DFT results

Q: What does rev-vdW-DF2//r2SCAN+rVV10 give for initially bare wurtzite ZnO(10-10), after adsorbing 8.9 HBr per nm² (1.34 nm² cell) (remark: a rebuilt layer, which a real surface needn't reach)?
A: The vacuum potential energy step change from the unmodified surface, relative to the deep-slab potential is 1.19 eV.

Task: estimate the RPBE//r2SCAN+rVV10 result for Si(111)(2×2) + 5.2 H/nm², adsorbed on the bare adatom–rest-atom surface (A = 1.53 nm² per surface cell) (remark: a rebuilt layer, which a real surface needn't reach; r2SCAN+rVV10 missed its lab check on level shifts).
Answer: vacuum potential energy step change from the unmodified surface, relative to the deep-slab potential -0.08 eV

Q: What does HSE06//r2SCAN+rVV10 give for initially bare HfO2(-111) (monoclinic phase), 6.9 O/nm² exchanged, 2 F in for every O out (A = 1.31 nm² per surface cell)?
A: The vacuum potential energy step change from the unmodified surface, relative to the deep-slab potential is 2.81 eV.

Q: What does rev-vdW-DF2//r2SCAN+rVV10 give for amorphous SiO2 with OH (rearranged, 1.4 HCl adsorbed per nm²) (A = 1.45 nm² per surface cell) (remark: a rebuilt layer, which a real surface needn't reach; one patch of a glass that a learned potential made)?
A: The vacuum potential energy step change from the unmodified surface, relative to the deep-slab potential is 0.65 eV.

Q: What does r2SCAN+rVV10 give for initially bare α-Al2O3(0001), after adsorbing 5.1 HCl per nm² (1.37 nm² cell)?
A: The vacuum potential energy step change from the unmodified surface, relative to the deep-slab potential is 2.55 eV.

Q: What does HSE06//r2SCAN+rVV10 give for the restructured bare (010) surface of β-Ga2O3 following adsorption of 7.3 molecules of HF per square nanometer (A = 1.37 nm² per surface cell) (remark: a rebuilt layer, which a real surface needn't reach)?
A: The vacuum potential energy step change from the unmodified surface, relative to the deep-slab potential is 0.23 eV.

Q: What does r2SCAN+rVV10 give for initially bare rutile TiO2(110), after replacing 3.5 O per nm² by 2 Cl each (1.15 nm² cell) (remark: sensitive to the slab's thickness)?
A: The vacuum potential energy step change from the unmodified surface, relative to the deep-slab potential is 1.08 eV.

Task: estimate the HSE06//r2SCAN+rVV10 result for β-Si3N4(0001) (6.0 OH/nm², 6.0 NH/nm²) after F substitution of 0.7 OH/nm² (A = 1.50 nm² per surface cell) (remark: the starting surface has a lower form).
Answer: vacuum potential energy step change from the unmodified surface, relative to the deep-slab potential -0.04 eV

Q: What does rev-vdW-DF2//r2SCAN+rVV10 give for the chlorine-terminated (100) surface of Si0.5Ge0.5 in the 2×1 reconstruction, each dimer atom singly capped, following adsorption of 3.3 oxygen atoms per square nanometer (A = 1.23 nm² per surface cell) (remark: a rebuilt layer, which a real surface needn't reach; one random arrangement of the alloy; r2SCAN+rVV10 missed its lab check on level shifts)?
A: The vacuum potential energy step change from the unmodified surface, relative to the deep-slab potential is 0.00 eV.

Q: What does rev-vdW-DF2//r2SCAN+rVV10 give for hydroxylated monoclinic ZrO2(-111) with a bridging OH coverage of 4.5 per nm², in which 0.8 OH per nm² have been replaced by Br (A = 1.33 nm² per surface cell)?
A: The vacuum potential energy step change from the unmodified surface, relative to the deep-slab potential is 0.37 eV.

Task: estimate the RPBE//r2SCAN+rVV10 result for the originally adsorbate-free (111) facet of bixbyite In2O3 after an uptake of 5.1 HCl per nm² (A = 1.78 nm² per surface cell) (remark: a rebuilt layer, which a real surface needn't reach).
Answer: vacuum potential energy step change from the unmodified surface, relative to the deep-slab potential 0.61 eV

Task: estimate the rev-vdW-DF2//r2SCAN+rVV10 result for an otherwise bare amorphous InGaZnO4 slab carrying 1.7 adsorbed HCl per nm² (A = 1.16 nm² per surface cell) (remark: a rebuilt layer, which a real surface needn't reach; one patch of a glass that a learned potential made).
Answer: vacuum potential energy step change from the unmodified surface, relative to the deep-slab potential 0.20 eV